First-principles data

Ga dangling bond with three N back-bonds and added SH near the SiO₂ interface on the polar faces of GaN, SiO₂/GaN interface 1, gallium-polar (0001) orientation of the GaN, 0.7 Å into the GaN by HSE06 (remark: one site in one model; the site was built around H, so may be tight; a lower structure may be missing; the passivant also bonds to other atoms; its depth differs with its charge; not checked against measurements) -> passivation reaction energy (negative if exothermic) exchanging atoms with orthorhombic S8 and H2 molecules (Fermi level at mid-gap of GaN) -0.26 eV, reaction energy for defect + H₂S → passivated defect + 1/2 H₂ (negative if exothermic), Fermi level at midgap of GaN 0.17 eV